Calculations on MoSi2(112) (tetragonal, Si termination) with Ge on one top-plane Si site with BEEF-vdW on rescaled rev-vdW-DF2 geometries (remark: the same calculation in rev-vdW-DF2 missed its lab check on pure metals) yield a substitution energy E_sub (Ge on the Si site, elemental solid reference states) of -0.21 eV and a segregation energy relative to the equivalent site 4.4 Å below the surface (negative if this site is favored) of -0.90 eV.